## wurtzite GaN (P6₃mc), Ca_Ga–V_N pair, charge +1, spin 1/2, about Cs symmetry, nucleus: Ga with 4 N at 1.93 to 2.03 Å, 6.27 Å from the atom with the most spin
DD-PBE0 on HSE06 geometries results
quadrupole coupling eQVzz/h of ⁶⁹Ga: 20.0 MHz
net spin on the atom (in its Voronoi cell): 0.003 electrons